{"compound": "the reaction Al(N(CH3)2)2* + TiCl4* → Al(N(CH3)2)2Cl* + TiCl3* on Al-terminated Al3Ti(110)", "method": "rev-vdW-DF2", "Ti-Cl distance in the transition state (breaking bond) [Å]": 2.57, "Al-Cl distance in the transition state (forming bond) [Å]": 2.87, "magnitude of the transition state's imaginary frequency (rigid slab) [cm-1]": 83, "zero-point correction to the forward barrier [eV]": 0.00}
{"compound": "the reaction TiCl3* → TiCl2* + Cl* on Si/Ti-terminated C54-TiSi2(131) (axes a < b < c)", "method": "rev-vdW-DF2", "Ti-Cl distance in the transition state (breaking bond) [Å]": 3.29, "magnitude of the transition state's imaginary frequency (rigid slab) [cm-1]": 81, "net Bader charge on the adsorbate in the transition state [e]": -0.60, "zero-point correction to the forward barrier [eV]": -0.02}